Task: estimate the QSGW result for La2SSeH2 (P-3m1) (on the lattice of Y2SSeH2).
Answer: calculated smallest direct gap 3.467 eV